Calculated properties

wurtzite AlN in P63mc, interstitial N, net spin 1 μB at charge +2 and 2 μB at charge +1 by DD-r2SCAN (remark: such values missed their lab check) => photoluminescence linewidth at 0 K for recombination of a conduction-band electron with the defect in charge state +2 0.63 eV
m-hafnia, N_O–V_O complex, on O bonded to 3 Hf at 2.08 Å on average and O bonded to 3 Hf at 2.08 Å on average, magnetization 1 μB per cell at charge +2 and 0 μB per cell at charge +1, not the lowest-energy form at charge +1 by HISS (remark: one charge is never the lowest (negative U); such values missed their lab check) => photoluminescence linewidth at 0 K for recombination of a conduction-band electron with the defect in charge state +2 0.54 eV
rutile titanium dioxide, Os_Ti defect, spin state with total moment 1 μB for defect charge -1 and 0 μB for defect charge -2 by HSE06 (remark: the spin is unsure; depends on the cell's size; the host also self-traps holes; such values missed their lab check) => emission FWHM at 0 K for hole capture in charge state -2 0.39 eV
4H-silicon carbide, Cl_C–Cᵢ complex, h configuration on the C sublattice, M(q = 0) = 1 μ_B, M(q = -1) = 0 μ_B by DD-r2SCAN (remark: it has rearranged away from the named sites; such values missed their lab check) => emission FWHM at 0 K for hole capture in charge state -1 0.48 eV
β-gallium(III) oxide, Re_Ga defect, on Ga bonded to 6 O at 2.00 Å on average, magnetization 2 μB per cell at charge +2 and 3 μB per cell at charge +1 by DD-r2SCAN (remark: such values missed their lab check) => photoluminescence linewidth at 0 K for recombination of a conduction-band electron with the defect in charge state +2 0.59 eV
zinc-blende gallium arsenide, Zr_Ga defect, spin state with total moment 0 μB for defect charge +1 and 1 μB for defect charge 0 by DD-r2SCAN (remark: such values missed their lab check) => photoluminescence linewidth at 0 K for recombination of a conduction-band electron with the defect in charge state +1 0.10 eV, emission FWHM at 0 K for hole capture in charge state 0 0.10 eV
diamond cubic silicon, Sn_Si–Nᵢ complex, total magnetic moment 1 μB for q = 0 and 0 μB for q = -1, metastable configuration at q = 0 by r2SCAN (remark: such values missed their lab check) => emission FWHM at 0 K for hole capture in charge state -1 0.13 eV
zincite (zinc oxide), In_Zn–V_Zn complex, spin state with total moment 1 μB for defect charge 0 and 0 μB for defect charge -1 by DD-r2SCAN (remark: such values missed their lab check) => photoluminescence linewidth at 0 K for recombination of a conduction-band electron with the defect in charge state 0 0.47 eV